{"compound": "AuSn₂Sb₃", "space_group": "#9", "method": "hybrid DFT (HSE06)", "remark": "doubtful: it includes the strain energy of another functional's geometry", "ΔE_f [eV per atom]": -0.02}
{"compound": "Zn₂GeVP₄", "space_group": "#82", "method": "DFT (r2SCAN)", "magnetization M [μB per atom]": 0.12}